DFT results

## free-standing (-111) slab of monoclinic (P21/c) HfO2 with 6 cation layers, bare, doped with 1 La for Hf and 1 F for O per 44 Å² cell, dopants in the middle layers
PBEsol on r2SCAN+rVV10 geometries results
remark: not checked against measurements
solution energy (taking up hexagonal La2O3 and HF and giving off monoclinic HfO2 and H2O): 0.289 eV per La
magnitude of the change on doping in the vacuum-level step: 0.38 eV